DFT results

hydroxyl-covered monoclinic ZrO2(-111) with a bridging OH density of 4.5 × 10¹⁴ cm⁻², surface O atom (bonded to 2 Zr, and to Zr of the adsorbate; 0.3 Å below the adsorbate-free surface's top heavy atom) beside the adsorbed product of the step O-H* + O-Zr(C5H5)(NMe2)2* → (O)2Zr(C5H5)(NMe2)* + HNMe2 (earlier: ZrCp(NMe2)3 binds at O-H and loses NMe2 as HNMe2), coverage 0.75 per nm² by PBEsol ΔSCF on r2SCAN+rVV10 geometries (remark: its lab check passed, but had no case like this; the product may have lower forms) → E_B(O 1s) (adsorbate-free surface E_vac = 0, calibrated to one experimental line) 534.69 eV, E_B(O 1s) − E_B(substrate O 1s) -0.14 eV
CoSi2(111) (bare, Si-Co-Si termination), O atom (in O3Ru; bonded to Ru, and to Si of the surface; O-Ru 2.10 Å, O-surface Si 1.58 Å) of reacted RuO4 (split into O3Ru (on Co and Si) and O (on Co and Si)), coverage 0.91 per nm² by RPBE ΔSCF on r2SCAN+rVV10 geometries (remark: its lab check passed, but had no case like this; other products may be lower) → O 1s binding energy (referenced to the Fermi level, calibrated to one measured line) 528.98 eV
bare, unpassivated (001) surface of the monoclinic polymorph of HfO2, surface O atom (bonded to 2 Hf, and to Al of the adsorbate; 0.1 Å above the adsorbate-free surface's top heavy atom) beside reacted AlCl3 (split into AlCl2 (on Hf and O) and Cl (on Hf)), coverage 0.95 per nm² by r2SCAN ΔSCF on r2SCAN+rVV10 geometries (remark: its lab check passed, but had no case like this; the surface is metastable, as it has a lower form; other products may be lower) → E_B(O 1s) (adsorbate-free surface E_vac = 0, calibrated to one experimental line) 536.21 eV, E_B(O 1s) − E_B(substrate O 1s) 0.17 eV, ΔBE_initial(O 1s) vs. substrate peak -0.22 eV, core-hole screening contribution to the O 1s BE shift relative to the substrate signal 0.39 eV
fluorinated wurtzite ZnO(10-10), with 11.9 F per nm², O atom (bonded to C, and to Zn of the surface; accepting an H bond from O) of intact adsorbed acetylacetone (enol), coverage 0.75 per nm² by r2SCAN ΔSCF on r2SCAN+rVV10 geometries (remark: its lab check passed, but had no case like this; the surface is metastable, as it has a lower form; at best metastable, as a reacted form is lower; a bond of the surface opens) → E_B(O 1s) (adsorbate-free surface E_vac = 0, calibrated to one experimental line) 538.84 eV, E_B(O 1s) − E_B(substrate O 1s) 1.67 eV, ΔBE_initial(O 1s) vs. substrate peak 0.52 eV, core-hole screening contribution to the O 1s BE shift relative to the substrate signal 1.15 eV